Simulation summary

Compound, Symmetry, System, Functional, Remark, Result
AgCu6In, P-6m2, "neutral interstitial oxygen (O(i)), 24-site supercell, all Δμ = 0 relative to the elemental phases", DFT (PBEsol), -, E_f -0.2 eV
Ti5Mo, P-1, "(110) face, 10.5 Å thick film", r2SCAN+SOC, -, density of states N(E) averaged over approximately EF ± 0.2 eV 1.395 states/eV per atom
AgSi2Bi3, Cc, -, OFR2, doubtful: it includes the strain energy of another functional's geometry, ΔHf 0.3 eV/atom
Ta2MoN3, P-6m2, "(11-20) face, 7.3 Å thick film", r2SCAN meta-GGA, -, density of states N(E) averaged over approximately EF ± 0.2 eV 0.429 states/eV per atom
Ga4NP2As, Pm, "nitrogen-site carbon (CN), 1 out of 4", r2SCAN meta-GGA, -, a-axis length 6.128 Å; lattice constant b 3.660 Å; unit cell dimension c 6.521 Å; average bond length at the dopant site (4 nearest neighbors) 2.028 Å; volume change per atom -0.005 %
La2O, P4/mmm, "(110) surface, 10.2 Å film", BLYP, -, E_vac − EF 1.2 eV
La4RuAu, C2/c, "(110) face, 13.9 Å thick film", PET-OMAD-S (machine-learned potential), -, surface energy per unit area 0.7 J m⁻²
Co3Pt, I4/mmm, -, r2SCAN+rVV10, -, density of states N(E) averaged over approximately EF ± 0.4 eV 0.870 states/eV per atom; spin polarization near the Fermi level -73.61 %; largest local spin magnetic moment μ_spin 2.075 μB
YBiO2I2, P4mm, "sheet, 1 layer", BEEF-vdW, -, ΔHf -2.0 eV/atom
ScZr2Bi, Cmcm, "(010) surface, 10.4 Å film", HSE06 hybrid DFT, doubtful: it includes the strain energy of another functional's geometry, surface energy per unit area 0.8 J m⁻²
Mg3RhCu2In3, P-62m, -, BLYP, doubtful: it includes the strain energy of another functional's geometry, ΔHf -0.1 eV/atom
Zr2GaSb3, P-4m2, "gallium-site lead (PbGa), 1 out of 4", r2SCAN meta-GGA, -, substitutional energy 1.0 eV
Hf5MoFe4, P4/mmm, -, DFT (PBEsol), without LO-TO splitting, top zone-centre optical mode 245 1/cm
Ba5Bi2O2, P4/mmm, "neutral barium-site vacancy (VBa) (13-fold site), periodic cell with 36 atoms", r2SCAN meta-GGA, -, average outward movement of the atoms coordinating the defect site 0.217 Å; max. displacement of host atoms 0.312 Å
In7GaP3As5, P1, "neutral Ga-on-As antisite (site 4 of 5), 32-atom cell", HSE06 hybrid DFT, -, calculated HOMO-LUMO energy gap ΔEHL 0.000 eV
ordered Ga0.2Sc0.4Al0.4N, C2/m, -, PET-MAD-S 1.6+D3(BJ) (machine-learned potential), -, "Hill shear modulus 173.2 GPa; VRH-averaged elastic modulus E 416.4 GPa; maximum phonon frequency at Γ (simulation cell) 769.1 1/cm; VRH Poisson's ratio 0.202; polycrystalline P-wave velocity 9.722 km/s; speed of sound (shear waves, polycrystal) 5.941 km/s"